Simulation summary

| Crystal | System | Functional | Remark | Result |
|---|---|---|---|---|
| [Fe(H2O)6]^2+ + C3H4N2 <=> [Fe(C3H4N2)(H2O)5]^2+ + H2O (aqueous) | ligand, in any protonation state: imidazole | r2SCAN-D4/SMD//B3LYP-D4 with no outer waters | the same calculation in ωB97M-V/SMD missed its lab check; the method's mean absolute error on like measurements is 8.8 log units | binding constant expressed as log10 K at 25 °C 2.8 |
| one Se atom on a free-standing trigonal prismatic (1H) WS2 monolayer with one top-plane S atom removed | - | rev-vdW-DF2 on r2SCAN+rVV10 geometries | r2SCAN+rVV10 missed the one such barrier measured; bonds of the sheet break open; the guest pulls one of the sheet's atoms from its place; partly strain, at r2SCAN+rVV10's lattice constant | E(TS) − E(sheet) − E(free atom) for passage through the sheet 2.76 eV |
| the aqueous cleavage of the Ge-H bond of Ge(SiH3)F2-H (a cluster model of SiGe) by F⁻ | 3 further explicit waters, etchant at 1 mol/L, associative path | PBE0-D3(BJ)/SMD//B3LYP-D4 | this method missed its lab check; ωB97M-V's barriers for Ge and SiGe are far above those from measured etch rates | Gibbs free energy barrier at 25 °C (largest rise from the reactants or any preceding minimum) 131.2 kJ/mol; log10 of the reaction rate per bond in 1/s from the Eyring equation at 25 °C with 1 M etchant -10.2 |
| wurtzite gallium mononitride | Mo dopant on a Ga site, most stable geometry for each charge state | HSE | not checked against measurements | (+3/+2) level relative to the valence band maximum 0.83 eV; linear pressure coefficient of ε(+3/+2) − E_VBM -16 meV/GPa; pressure coefficient of E_C − ε(+3/+2) 54 meV/GPa |